DFT results

At the DFT-r2SCAN level, interstitial N at the metastable form of the coincidence interface of tetragonal MoSi2(110) with O-terminated α-quartz SiO2(0001) (most stable site, one solute atom per 1.59 nm², matched at 9:7 surface cells, rotated by 19°, SiO2 strained by 4.4% and 4%) (remark: an idealized interface, with no sites tried inside the SiO2; the partner has distorted; the clean interface may be only metastable; the host has moments that may be an artifact) shows a smallest N-Mo spacing around the N solute of 2.09 angstrom and a Voronoi atomic volume of segregated N of 13.3 Å³.